Crystal	Space group	System	Method	Result
Bi2In3La	C2/c	-	r²SCAN	lattice parameter a 6.838 Å; unit cell dimension b 11.06 Å; c 9.357 Å; ρ 8.467 g/cm³; mean nearest-neighbor separation 3.196 Å; lattice parameter β (conventional cell) 92.15 °
Ru2Co3	P3m1	Ni substituting for Ru (site 4 of 4), 8.33% Ni	r²SCAN	lattice parameter a 2.598 Å; c 20.38 Å; doped-site bond distance d_avg, averaged over the 12 nearest neighbours 2.603 Å; volume change per atom -1.067 %